First-principles data

* CdMg<sub>2</sub>S<sub>2</sub>Se (space group R3m): r2SCAN atomic volume 25 Å³ per atom
* MgLu3O (space group Pm-3m): HSE06 atomic volume 21 Å³ per atom
* FeP<sub>2</sub> (iron diphosphide) (space group I4/mcm): PBEsol (remark: without LO-TO splitting) ω<sub>max</sub>(Γ) 412 cm⁻¹
* Li<sub>2</sub>TlAsI<sub>6</sub> (space group R-3), uniaxially strained by +2% along [0001]: WC E<sub>strain</sub> 0.555 meV per atom, σ<sub>uniaxial</sub> (tensile > 0) 0.261 GPa
* NaMgLaAg (space group F-43m), on the lattice of CaMgLaAg: WC DOS near E<sub>F</sub> (about ±0.2 eV) 1.014 states/eV per atom, average band velocity magnitude at E<sub>F</sub> 3.123 10⁵ m/s
* MgZnTe<sub>2</sub> (space group P-4m2), uniaxially strained by -1.2% along [001]: r2SCAN a 4.451 Å, cell length c 6.261 Å, mass density 4.617 g/cm3, mean nearest-neighbor separation 2.696 Å, minimum distance from Te to its nearest neighbors 2.670 Å, longest Te bond length in the first coordination shell 2.773 Å
* Sn<sub>2</sub>S<sub>3</sub>Se (space group Pm): vdW-DF-cx ΔH<sub>f</sub> -0.5 eV/atom
* SrPdAuSi<sub>2</sub> (space group I-4m2), uniaxially strained by +1.2% along [110]: r2SCAN (remark: without LO-TO splitting) ω<sub>max</sub>(Γ) 340 cm⁻¹